Cu substituting for Al at the Σ9 (221)[1-10] symmetric tilt grain boundary in CsCl-type RuAl, 1.25 solute atoms per nm² / RPBE (remark: not checked against measurements) / segregation energy relative to the equivalent site in bulk RuAl (negative if bound), most stable site -0.39 eV